First-principles data

- alpha-cristobalite silica (P4_12_12, tetragonal): PBEsol E − E(P6322) -34.50 meV atom⁻¹